Computed values

CrO(PO4) in P4/n, (001) surface by r2SCAN => surface energy γ 0.0 J/m²
rhombohedral N24 Ta7 Zr9 in R3̄, (404̄1) surface, slab: large by learned potential, on a structure that it relaxed and DFT didn't => O adsorption energy from a machine-learned potential (geometry optimized with that potential, not DFT) 1.53 eV
cubic Sc2 Se3 in Ia3̄ by r2SCAN+rVV10 => calculated Eg 1.5 eV [measured: Sc2 Se3 (Fddd): band gap = 2.13 eV]
Sr10PbBi4HfO24 in P-1, Na on Sr's site by the study of a defect (r2SCAN, against HSE06's band edges) => dopant formation energy ΔEf at EF = E_VBM + Eg/2 1.65 eV